Simulation summary

compound & symmetry & theory & mass density [g cm⁻³] & energy relative to competing phases [meV/atom] & cohesive energy per atom [eV per atom] & lab value \\
\hline
KTeF$_5$ & No. 8 & r2SCAN+rVV10 & 3.90 & 26 & 3.71 & KTeF5 (Pbcm): density 3.55 g/cm³ (pycnometry in perfluorotetralin) \\